First-principles data

When a Sn atom occupying an In lattice site in InGa3N2As2 (#35) (1 in 4) is calculated with LDA, the density of states within about 0.4 eV of the Fermi level is 0.124 states/eV per atom.
When a neutral H interstitial in Al3N2As (P63mc) (48-atom cell) is calculated with r2SCAN, the density of states within about 0.4 eV of the Fermi level is 0.066 states/eV per atom.
We ran HSE06 on IrIn6 (#123) and found that its density of states within about 0.4 eV of the Fermi level is 0.390 states/eV per atom.
When BaYMn4P4 (#123) is calculated with PBEsol, the density of states within about 0.4 eV of the Fermi level is 0.699 states/eV per atom, the spin polarisation near the Fermi level is -26.74 % and the largest spin moment on one atom is 1.408 μB.
We ran rev-vdW-DF2 on a Ta atom occupying a Hf lattice site in HfPd2Ag (#123) (1 in 8) and found that its density of states within about 0.4 eV of the Fermi level is 0.420 states/eV per atom.
When a Te atom occupying an As lattice site (next to 4 Al) in GaAl3N2As2 (#156) (1 in 8) is calculated with MVS, the density of states within about 0.4 eV of the Fermi level is 0.062 states/eV per atom.
When SrHg2InBi (C2/m) is calculated with rMGGAC, the density of states within about 0.4 eV of the Fermi level is 0.255 states/eV per atom.
We ran rVV10 on Ga substituting for V (site 2 of 2) in TaV2SnS8 (P2/m) (1 in 4) and found that its density of states within about 0.4 eV of the Fermi level is 0.431 states/eV per atom, its spin polarisation near the Fermi level is 56.22 %, its net spin moment of the cell is 3.415 μB and its largest spin moment on one atom is 1.374 μB.
We ran HSE06 on a Mo atom occupying a W lattice site in Nb4W2RuCu (#166) (1 in 8) and found that its density of states within about 0.4 eV of the Fermi level is 0.419 states/eV per atom.
We ran HSE06 on Ru substituting for Pd in PdAl (P213) (1 in 16) and found that its density of states within about 0.4 eV of the Fermi level is 0.297 states/eV per atom.
We ran HSE06 on a neutral Zn vacancy (next to 2 Ni and 9 Zn) in NiZn6 (Cmcm) (28-atom cell) and found that its density of states within about 0.4 eV of the Fermi level is 0.242 states/eV per atom.
When a Se atom occupying a P lattice site (next to 1 B) in GaBPSb (#8) (1 in 6) is calculated with PBEsol, the density of states within about 0.4 eV of the Fermi level is 0.186 states/eV per atom.
When Sb substituting for Si in Mn5Si3 (P63/mcm) (16.7% Sb) is calculated with r2SCAN (remark: doubtful: the cells may be in different spin or electronic states, so their differences needn't come from the stated change), the density of states within about 0.4 eV of the Fermi level is 0.438 states/eV per atom and the net spin moment of the cell is 28.71 μB.
We ran r2SCAN on an Al atom occupying a Fe lattice site (site 2 of 5) in Fe5Co2Ni (#160) (1 in 20) and found that its density of states within about 0.4 eV of the Fermi level is 0.638 states/eV per atom, its spin polarisation near the Fermi level is -54.58 %, its net spin moment of the cell is 70.53 μB and its largest spin moment on one atom is 3.012 μB.
When Ti4Pd4Au3 (I4/mmm) is calculated with r2SCAN+SOC, the density of states within about 0.4 eV of the Fermi level is 0.629 states/eV per atom.
When a neutral missing As atom in In2AlPAs2 (#164) (24-atom cell) is calculated with optB88-vdW, the density of states within about 0.4 eV of the Fermi level is 0.344 states/eV per atom.
We ran LDA on a neutral Ga-on-Zn antisite (site 3 of 4) in Zn7Ga3 (#2) (30-atom cell) and found that its density of states within about 0.4 eV of the Fermi level is 0.278 states/eV per atom.
We ran vdW-DF3-opt1 on a Pt atom occupying a Pd lattice site (site 1 of 4) in MoPd9Ag2 (#123) (1 in 18) and found that its density of states within about 0.4 eV of the Fermi level is 1.010 states/eV per atom.
When neutral C at an interstitial site in La3ZnO (#74) (30-atom cell) is calculated with LDA (remark: doubtful: the cell, or its vacuum, may be too small for this result), the density of states within about 0.4 eV of the Fermi level is 0.692 states/eV per atom.
We ran LDA on a Hf atom occupying a Ta lattice site (site 2 of 2) in TaSi2C3 (#8) (1 in 6) and found that its density of states within about 0.4 eV of the Fermi level is 0.256 states/eV per atom.
We ran r2SCAN on LaPt2Zn2 (#139) and found that its density of states within about 0.4 eV of the Fermi level is 0.426 states/eV per atom.
When a Ca atom occupying a Mg lattice site (next to 4 Pt and 4 Rh) in Mg3RhPt2 (#164) (1 in 24) is calculated with PBEsol, the density of states within about 0.4 eV of the Fermi level is 0.251 states/eV per atom.
When Sr2NbO4 (#139) is calculated with OFR2, the density of states within about 0.4 eV of the Fermi level is 0.367 states/eV per atom.
When TaMnGe (P-62m) is calculated with HSE06, the density of states within about 0.4 eV of the Fermi level is 0.351 states/eV per atom, the spin polarisation near the Fermi level is 26.11 % and the largest spin moment on one atom is 3.529 μB.
When Ti substituting for Sc in BaSc2Pt2 (I4/mmm) (1 in 10) is calculated with r2SCAN (remark: doubtful: the average over energy may be far from the value at the Fermi level itself, and can even change the other way), the density of states within about 0.4 eV of the Fermi level is 0.824 states/eV per atom.
When a neutral Sb-on-Zr antisite (17-fold site) in Zr5Sb3P (#193) (36-atom cell) is calculated with r2SCAN+SOC, the density of states within about 0.4 eV of the Fermi level is 0.526 states/eV per atom.
We ran OFR2 on B11 TiAg and found that its density of states within about 0.4 eV of the Fermi level is 0.557 states/eV per atom.
When a neutral Pt-on-Pd antisite (site 3 of 5) in PtPd12Bi3 (P4/mmm) (32-atom cell) is calculated with optB88-vdW, the density of states within about 0.4 eV of the Fermi level is 0.785 states/eV per atom.
When La3N2S (P-3m1) is calculated with SCAN+rVV10, the density of states within about 0.4 eV of the Fermi level is 0.257 states/eV per atom.
When a Ge atom occupying an Al lattice site (site 2 of 6) in Re4Al11 (#2) (9.09% Ge) is calculated with PBEsol, the density of states within about 0.4 eV of the Fermi level is 0.138 states/eV per atom.
We ran LDA on N substituting for C in Ta3ZnC2 (P63/mmc) (1 in 16) and found that its density of states within about 0.4 eV of the Fermi level is 0.421 states/eV per atom.
When Nb3Mo3PbGe (R3) is calculated with HSE06, the density of states within about 0.4 eV of the Fermi level is 0.339 states/eV per atom.